Calculated properties

Task: estimate the HSE06//r²SCAN+rVV10 result for the removal of one surface atom as H2O(g) on hydroxylated α-Al2O3(1-102), with 4.1 terminal OH and 4.1 bridging OH per nm², after adsorbing 3.3 HCl per nm² (1.22 nm² cell) (remark: not checked against measurements; an upper bound; the starting surface has a lower form).
Answer: lowest-energy removal cost among the sites examined, any ligands taken off the surface 1.35 eV

Task: estimate the r²SCAN+rVV10 result for the removal of one surface atom as SiF2(g) on originally adsorbate-free Si(111) in the (2×2) adatom/rest-atom reconstruction, with 5.2 F nm⁻² added by adsorption (simulation cell with a 1.53 nm² cross-section parallel to the surface) (remark: not checked against measurements; a rebuilt layer, which a real surface needn't reach; an upper bound).
Answer: lowest-energy removal cost among the sites examined, any ligands taken off the surface 2.65 eV

Q: What does RPBE//r²SCAN+rVV10 give for the removal of one surface atom as HfF4(g) on fluorinated monoclinic HfO2(001) carrying 7.6 μ-F per nm², after 1.9 HF per nm² have adsorbed (simulation cell with a 1.05 nm² cross-section parallel to the surface) (remark: not checked against measurements; an upper bound; the starting surface has a lower form)?
A: The lowest-energy removal cost among the sites examined, any ligands taken off the surface is 2.35 eV.

Q: What does rev-vdW-DF2//r²SCAN+rVV10 give for the removal of one surface atom as Ti(g) on TiN(100) surface carrying 8.4 adsorbed sulfur atoms per nm², with no adsorbates beforehand (simulation cell with a 0.71 nm² cross-section parallel to the surface) (remark: not checked against measurements; a rebuilt layer, which a real surface needn't reach; an upper bound; the slab may be too thin)?
A: The lowest-energy removal cost among the sites examined, any ligands taken off the surface is 9.15 eV.

Q: What does RPBE//r²SCAN+rVV10 give for the removal of one surface atom as GeCl(g) on Ge(111) with a full top-site H termination (one H per top Ge atom) after adsorbing 0.8 HCl per nm² (simulation cell with a 1.25 nm² cross-section parallel to the surface) (remark: not checked against measurements; a rebuilt layer, which a real surface needn't reach; an upper bound)?
A: The lowest-energy removal cost among the sites examined, any ligands taken off the surface is 3.62 eV.

Task: estimate the rev-vdW-DF2//r²SCAN+rVV10 result for the removal of one surface atom as TaCl3(g) on initially bare Ta(110), after adsorbing 6.5 Cl per nm² (0.92 nm² cell) (remark: not checked against measurements; an upper bound).
Answer: lowest-energy removal cost among the sites examined, any ligands taken off the surface 8.55 eV

Q: What does rev-vdW-DF2//r²SCAN+rVV10 give for the removal of one surface atom as Ru(g) on initially bare Ru(10-10), after adsorbing 1.1 S per nm² (0.92 nm² cell) (remark: not checked against measurements; an upper bound; its electronic state is in doubt; r2SCAN+rVV10's magnetism here may be an artefact)?
A: The lowest-energy removal cost among the sites examined, any ligands taken off the surface is 8.27 eV.

Task: estimate the HSE06//r²SCAN+rVV10 result for the removal of one surface atom as H2O(g) on amorphous Si2N2O with 1.7 NH2, 3.4 OH and 3.4 NH per nm², after adsorbing 0.8 HF per nm² (1.18 nm² cell) (remark: not checked against measurements; a rebuilt layer, which a real surface needn't reach; an upper bound; one patch of a glass that a learned potential made; the starting surface has a lower form).
Answer: lowest-energy removal cost among the sites examined, any ligands taken off the surface 3.48 eV

Task: estimate the RPBE//r²SCAN+rVV10 result for the removal of one surface atom as AuO(g) on O-covered Au(111) at a coverage of 27.5 O atoms/nm², starting from the clean surface (simulation cell with a 0.87 nm² cross-section parallel to the surface) (remark: not checked against measurements; a rebuilt layer, which a real surface needn't reach; an upper bound).
Answer: lowest-energy removal cost among the sites examined, any ligands taken off the surface 3.32 eV

Q: What does RPBE//r²SCAN+rVV10 give for the removal of one surface atom as GeH4(g) on 8.2 H atoms nm⁻² on initially bare Si0.5Ge0.5(100) with p(2×2) buckled dimers (simulation cell with a 1.23 nm² cross-section parallel to the surface) (remark: not checked against measurements; a rebuilt layer, which a real surface needn't reach; an upper bound; its electronic state is in doubt; one random arrangement of the alloy)?
A: The lowest-energy removal cost among the sites examined, any ligands taken off the surface is 3.35 eV.

Task: estimate the HSE06//r²SCAN+rVV10 result for the removal of one surface atom as TiF4(g) on fluorinated TiO2(anatase)(001), 4.7 terminal F per nm², with 4.7 O per nm² replaced by 2 F each (simulation cell with a 1.28 nm² cross-section parallel to the surface) (remark: not checked against measurements; a rebuilt layer, which a real surface needn't reach; an upper bound).
Answer: lowest-energy removal cost among the sites examined, any ligands taken off the surface 2.70 eV

Task: estimate the r²SCAN+rVV10 result for the removal of one surface atom as CBr4(g) on 4H-SiC(000-1) with each top C singly capped by H, 12.2 H per nm² of which are replaced by Br (simulation cell with a 0.98 nm² cross-section parallel to the surface) (remark: not checked against measurements; a rebuilt layer, which a real surface needn't reach; an upper bound; on the hexagonally stacked one of this polytype's two terraces).
Answer: lowest-energy removal cost among the sites examined, any ligands taken off the surface 4.13 eV